Computed values

optB88-vdW//rev-vdW-DF2 run on CH3CH(CH3)CH(CH3)CH3 adsorbed on the Ru (0001) facet (remark: the same calculation in rev-vdW-DF2 missed its lab check on binding energies) finished: ΔG_ads (harmonic approximation, 200 °C, 10 Pa) = 0.32 eV, ΔG_ads (harmonic approximation, 300 °C, 10 Pa) = 0.56 eV, ΔG_ads (harmonic approximation, 400 °C, 10 Pa) = 0.80 eV
r²SCAN+rVV10//rev-vdW-DF2 run on MoF5 adsorbed on the Mo (110) facet (remark: the same calculation in rev-vdW-DF2 missed its lab check on binding energies; some starts fell apart, so it may be short-lived) finished: ΔG_ads (harmonic approximation, 200 °C, 10 Pa) = -3.06 eV, ΔG_ads (harmonic approximation, 300 °C, 10 Pa) = -2.76 eV, ΔG_ads (harmonic approximation, 400 °C, 10 Pa) = -2.47 eV